Simulation summary

(110)-oriented Mo with a (2×1) superstructure of O in threefold hollows (one O per two surface Mo atoms), reaction Ru(EtCp)2 → C14H17Ru* + H* (by C-H scission, on the surface's metal atoms; Ru(EtCp)2 = bis(ethylcyclopentadienyl)ruthenium) at a full inhibitor layer of butanethiol (bound by BuSH → C4H9S* + ½ H2; 5.0 per nm²), less one molecule per cell,, simulation cell cross-section 1.82 nm² | r2SCAN+rVV10 (remark: an unconfirmed saddle; the reference layer relaxed to a lower form) | Bader charge on the reacting Mo atom in the transition state 0.88 e | Bader charge on the reacting C atom in the transition state -0.18 e | Bader charge on the reacting H atom in the transition state -0.28 e
bare Si-Co-Si-terminated CoSi2(111) surface, reaction MoCl5 → MoCl4* + Cl* at a full inhibitor layer of (dimethylamino)trimethylsilane (bound by SiMe3(NMe2) → SiC5H14N* + H*; 2.7 per nm²), simulation cell cross-section 1.10 nm² | r2SCAN+rVV10 (remark: includes a rearrangement of the surface; other bonds change too; the inhibitors move aside, over an unknown barrier) | Bader charge on the reacting Mo atom in the transition state 1.70 e | Bader charge on the reacting Cl atom in the transition state -0.73 e
bare β-Mo2N(001), reaction HfCl4 → HfCl3* + Cl*, simulation cell cross-section 1.44 nm² | r2SCAN+rVV10 (remark: r2SCAN+rVV10's magnetism here may be an artefact; the slab has a lower form) | Bader charge on the reacting Mo atom in the transition state 0.56 e | Bader charge on the reacting Hf atom in the transition state 1.72 e | Bader charge on the reacting Cl atom in the transition state -0.67 e
amorphous HfO2 at 6.7 OH per nm² with surface O-MoOF3* formed via O-H* + MoOF4 → O-MoOF3* + HF, reaction MoOF3* + H2 → MoHF3(OH)*, simulation cell cross-section 1.19 nm² | r2SCAN+rVV10 (remark: one patch of a glass that a learned potential made; the precursor's own reaction is doubtful) | Bader charge on the reacting Mo atom in the transition state 2.84 e | Bader charge on the reacting O atom in the transition state -0.95 e
bare Rh(111), reaction MoCl5 → MoCl4* + Cl* at a full inhibitor layer of (dimethylamino)trimethylsilane (bound by SiMe3(NMe2) → SiC5H14N* + ½ H2; 2.0 per nm²), less one molecule per cell,, 0.99 nm² cell | r2SCAN+rVV10 (remark: r2SCAN+rVV10's magnetism here may be an artefact) | Bader charge on the reacting Mo atom in the transition state 1.56 e | Bader charge on the reacting Cl atom in the transition state -0.49 e
clean platinum (111) surface, reaction MoO2Cl2 → MoO2Cl* + Cl* at a full inhibitor layer of pyridine (bound by pyridine → C5H4N* + ½ H2; 4.2 per nm²), less one molecule per cell,, simulation cell cross-section 1.67 nm² | r2SCAN+rVV10 | Bader charge on the reacting Mo atom in the transition state 2.23 e | Bader charge on the reacting Cl atom in the transition state -0.57 e
clean copper (110) surface, reaction MoCl5 → MoCl4* + Cl* at a full inhibitor layer of aniline (bound by aniline → C6H6N* + ½ H2; 3.7 per nm²), less one molecule per cell,, simulation cell cross-section 1.08 nm² | r2SCAN+rVV10 (remark: other bonds change too; the inhibitors move aside, over an unknown barrier) | Bader charge on the reacting Mo atom in the transition state 1.69 e | Bader charge on the reacting Cl atom in the transition state -0.58 e
bare Co(0001), reaction MoO2Cl2 → MoOCl2* + O* at a full inhibitor layer of butylphosphonic acid (bound by BuPO3H2 → PC4H10O3* + ½ H2; 5.4 per nm²), 1.47 nm² cell | r2SCAN+rVV10 (remark: an unconfirmed saddle; the inhibitors move aside, over an unknown barrier) | Bader charge on the reacting Mo atom in the transition state 1.97 e | Bader charge on the reacting O atom in the transition state -1.09 e